{"compound": "theta-phase CuAl2, (112)[1-10] symmetric tilt GB, Zn on Cu site", "system": "solute coverage of one atom per 0.83 nm²", "method": "DFT (PBEsol)", "remark": "not checked against measurements", "segregation energy at the most stable site, relative to a substitutional site in bulk CuAl2 (negative = favorable segregation) [eV]": -0.13}